Formula; Case; Method; Remark; Result
the reaction cymene* → cyclo[C(CH(CH2)(CH3))CHCHC(CH3)CHCH]* + H* on Ru(10-15); cymene: p-cymene; r²SCAN+rVV10//rev-vdW-DF2; the same calculation in rev-vdW-DF2 missed its lab check; "activation energy from the adsorbed reactant 0.48 eV; apparent activation barrier, referenced to the gas-phase reactant -2.93 eV"
CH3C(O)2CHC(CH3)O* → acac* + O* on the Mo(110) surface; acac: acetylacetonate; optB88-vdW//rev-vdW-DF2; the same calculation in rev-vdW-DF2 missed its lab check; activation energy from the adsorbed reactant 0.02 eV